DFT results

1. Zr3SiO8 (space group #123), under an applied pressure of 4.5 GPa: LDA hole conductivity effective mass (directional harmonic mean) 1.051 m_0
2. tetragonal zircon BiVO4 (space group I41/amd), +2.4% uniaxial strain along [110], other dimensions held: PBE hole conductivity effective mass (directional harmonic mean) 1.002 m_0, strain-induced change in total energy 2.571 meV per atom, uniaxial stress σ (positive in tension) 2.656 GPa
3. Rb6BiAs (space group P4/mmm), at 1.5 GPa: r²SCAN+D4+SOC (remark: doubtful) hole conductivity effective mass (directional harmonic mean) 0.462 m_0
4. 3R-CuRhO2: r2SCAN hole conductivity effective mass (directional harmonic mean) 2.208 m_0
5. BaAl2HfO6 (space group #155): PBE hole conductivity effective mass (directional harmonic mean) 1.072 m_0
6. Pb2ZrSnO6 (space group #38): r2SCAN hole conductivity effective mass (directional harmonic mean) 0.663 m_0
7. Zr2SnPtS8 (space group #12), +1.2% (100) biaxial strain: GFN1-xTB (tight binding) (remark: doubtful: the gap is so narrow that the bands may be inverted) hole conductivity effective mass (directional harmonic mean) 0.782 m_0
8. SnIn2ZrO6 (space group #155): r2SCAN hole conductivity effective mass (directional harmonic mean) 1.797 m_0